Zn₅TeSe₄ (space group I4̄m2, tetragonal)
functional: DFT-HSE06
Young's modulus: 72.3 GPa
shear modulus: 28 GPa
bulk modulus: 58 GPa

Sr₅Bi₂Te₂S₆ (space group P3̄m1, trigonal), light: sun, lifetime: 1, gap: G0W0, bands: semilocal
functional: a photovoltaic cell's simulation (drift-diffusion, with G0W0's gap and AMSET on r²SCAN's bands)
cell efficiency in sunlight: 6.62 %
open-circuit voltage in sunlight: 0.34 V
short-circuit current per watt in sunlight: 309 mA/W
fill factor in sunlight: 63 %

magnesium zinc sulfide (Mg₃ZnS₄) (space group P4̄3m, cubic)
functional: r²SCAN+rVV10
shear modulus: 23 GPa
Young's modulus: 62 GPa

CrO(PO₄) (space group P4/n, tetragonal)
functional: PBEsol with spin-orbit coupling in second variation
remark: hardly tested for such a crystal
orbital moment of the most magnetic atom in PBEsol: -0.013 μB

Ti2VO4 (space group Fdd2)
functional: HSEsol
net moment: 0.14 μB/atom

praseodymium rhodium germanide (PrRhGe₃) (space group I4mm, tetragonal), (100) facet
functional: DFT-r2SCAN
surface energy: 1.00 J/m2

Ba9Cu2Zn4O14 (space group C2/m)
functional: DFT-HSE06
net moment: 0.00 μB/atom

CaFeSi2O6 (space group C2/c)
functional: DFT-HSE06
net moment: 0.00 μB/atom

Cu2ZnSiSe4 (space group Pmn21)
functional: derived from DFT (r²SCAN)
band gap of the r2SCAN run from which G0W0 starts: 0.90 eV

yttrium vanadium oxide (Y₃VO₆) (space group R3̄, rhombohedral)
functional: r²SCAN+U
density: 5.05 g/cm³
energy above competing phases: 22 meV/atom

lanthanum nickel germanide (LaNiGe₃) (space group Cmmm, orthorhombic), (311) facet, non-spin-polarized
functional: DFT-r2SCAN
surface energy: 0.96 J/m2

rubidium sodium bismuth fluoride (Rb₂NaBiF₆) (space group Fm3̄m, cubic)
functional: AFQMC on cohesion (with the RPA's size correction)
cohesive energy by AFQMC: 3.835 eV per atom
share of the cohesive energy that comes from correlation: 36 %

CuSbS (space group Pnma, orthorhombic)
functional: r²SCAN+rVV10
volume: 22.1 Å³/atom

Tm3Cu4Ge4 (space group Immm)
functional: DFT-r2SCAN
remark: 4f moments left out
net moment: 0.00 μB/atom

InSbO₄·H₂O (space group P1̄, triclinic)
functional: DFT-r2SCAN
calculated band gap: 2.13 eV

2H-LiTaS2 (space group P63/mmc)
functional: DFT-HSE06
calculated least direct gap: 2.13 eV

Th₄CSe₃ (space group Cmmm, orthorhombic)
functional: DFT-r2SCAN
density: 9.86 g/cm³
energy above competing phases: 47 meV/atom
cohesive energy: 6.32 eV/atom
states at Fermi level: 0.66 per eV per atom

intermetallic Ti₃Zn (space group Pm3̄m, cubic)
functional: DFT-r2SCAN
bulk modulus: 108 GPa

sodium lanthanum oxide (Na₃LaO₃) (space group P3̄1m, trigonal)
functional: DFT-r2SCAN
energy of formation: -2.12 eV/atom

strontianite (SrCO₃) (space group Pnma, orthorhombic), (210) facet
functional: DFT-r2SCAN
surface energy: 0.55 J/m2

Na₆OTe₂ (space group Fm3̄m, cubic)
functional: DFT-HSE06
calculated band gap: 1.49 eV

Mg4SiS6 (space group Cc)
functional: DFT-r2SCAN
mass that the first step gives off as S: 20.2 %

calcium vanadium oxide (Ca₂V₃O₈) (space group C2/m, monoclinic)
functional: r²SCAN+U+rVV10
volume: 11.9 Å³/atom

HgSbP (space group I2₁2₁2₁, orthorhombic), (112) facet
functional: DFT-r2SCAN
remark: perhaps lowered by a distortion
surface energy: 0.33 J/m2